Computed values

At the HSE06-D3(BJ)//r2SCAN+rVV10 with a CCSD(T) cluster correction level, the etch step (*O)SiF3 + HF(g) + H2O(g) → *OH + H2O(g) + SiF4(g) (HF breaking the last Si-O back bond, with H2O as the proton's relay; once the site has reacted with 2 HF) on α-quartz SiO2(10-10) with 7.6 vicinal silanols per nm² (1.31 nm² cell) (remark: not checked against measurements) shows a co-adsorption energy of both molecules before reaction (negative if bound) of -1.12 eV, a reaction energy (from the separated reactants to the separated products) of -0.18 eV, a reaction energy (from the separated reactants to the adsorbed products, before desorption) of -0.67 eV and a desorption energy of both gaseous products of 0.50 eV.